PdPtS2 in Pmmm (temperature: 300) was studied in DFT (r2SCAN), where its κ_L (avg., isotopically pure, 300 K, r2SCAN-BTE) equals 54.91 W/(m K), its relative coherence contribution to the lattice thermal conductivity at 300 K (BTE, r2SCAN) equals 0.0 % and its four-phonon contribution to the total scattering rate of heat-carrying phonons at 300 K (BTE, r2SCAN) equals 9 %. β-lanthanum scandium borate in R32 was studied in DFT (r2SCAN), where its κ_L (avg., isotopically pure, 300 K, r2SCAN-BTE) equals 2.75 W/(m K) and its four-phonon contribution to the total scattering rate of heat-carrying phonons at 300 K (BTE, r2SCAN) equals 29 %. α-PbO2-type tin(IV) oxide in Pbcn was studied in DFT (r2SCAN), where its κ_L (avg., isotopically pure, 300 K, r2SCAN-BTE) equals 28.65 W/(m K) and its four-phonon contribution to the total scattering rate of heat-carrying phonons at 300 K (BTE, r2SCAN) equals 2 %. Within DFT (r2SCAN), PbZrS3 in Pnma is found to have a κ_L (avg., isotopically pure, 300 K, r2SCAN-BTE) of 1.27 W/(m K) and a four-phonon contribution to the total scattering rate of heat-carrying phonons at 300 K (BTE, r2SCAN) of 16 %. Within DFT (r2SCAN), uranyl dichloride in Pnma is found to have a κ_L (avg., isotopically pure, 300 K, r2SCAN-BTE) of 1.49 W/(m K) and a four-phonon contribution to the total scattering rate of heat-carrying phonons at 300 K (BTE, r2SCAN) of 24 %. Within r2SCAN+rVV10, TaOI2 in Pmmn (temperature: 300) is found to have a κ_L (avg., isotopically pure, 300 K, r2SCAN-BTE) of 11.06 W/(m K), a four-phonon contribution to the total scattering rate of heat-carrying phonons at 300 K (BTE, r2SCAN) of 11 %, a phonon mean free path at 50% cumulative lattice thermal conductivity at 300 K (BTE, r2SCAN) of 33.8 nm and a c-axis lattice thermal conductivity at 300 K from the Boltzmann transport equation with r2SCAN of 11.65 W/(m K). Within DFT (r2SCAN), lithium dititanate in Ccc2 is found to have a κ_L (avg., isotopically pure, 300 K, r2SCAN-BTE) of 5.44 W/(m K) and a four-phonon contribution to the total scattering rate of heat-carrying phonons at 300 K (BTE, r2SCAN) of 19 %. Within DFT (r2SCAN), LiNbO2 in P63/mmc is found to have a κ_L (avg., isotopically pure, 300 K, r2SCAN-BTE) of 20.48 W/(m K) and a four-phonon contribution to the total scattering rate of heat-carrying phonons at 300 K (BTE, r2SCAN) of 15 %. PbB2O3F2 in P31m was studied in DFT (r2SCAN), where its κ_L (avg., isotopically pure, 300 K, r2SCAN-BTE) equals 9.33 W/(m K) and its four-phonon contribution to the total scattering rate of heat-carrying phonons at 300 K (BTE, r2SCAN) equals 12 %. BaCeN2 in P6_3/mmc was studied in DFT (r2SCAN), where its κ_L (avg., isotopically pure, 300 K, r2SCAN-BTE) equals 2.98 W/(m K) and its four-phonon contribution to the total scattering rate of heat-carrying phonons at 300 K (BTE, r2SCAN) equals 9 %. perovskite-type cadmium metagermanate was studied in DFT (r2SCAN), where its κ_L (avg., isotopically pure, 300 K, r2SCAN-BTE) equals 7.10 W/(m K) and its four-phonon contribution to the total scattering rate of heat-carrying phonons at 300 K (BTE, r2SCAN) equals 7 %. Na2Ge3P3 in C2/m was studied in DFT (r2SCAN), where its κ_L (avg., isotopically pure, 300 K, r2SCAN-BTE) equals 1.64 W/(m K) and its four-phonon contribution to the total scattering rate of heat-carrying phonons at 300 K (BTE, r2SCAN) equals 20 %.